Calculated properties

When a cobalt atom occupying a lanthanum lattice site (Co_La) in hexagonal La2O3 (charge -2, spin 1, about C1 symmetry, nucleus: La with 7 O at 2.37 to 2.71 Å and 1 Co at 3.10 Å, 3.1 Å from the atom with the most spin) is calculated with HSE (remark: hardly checked against measurements for such a metal; the isotropic part lacks core polarization), the isotropic part of the ¹³⁹La hyperfine tensor is -3.78 MHz and the ¹³⁹La dipolar hyperfine term A_dip (A∥ = A_iso + 2A_dip) is -0.52 MHz.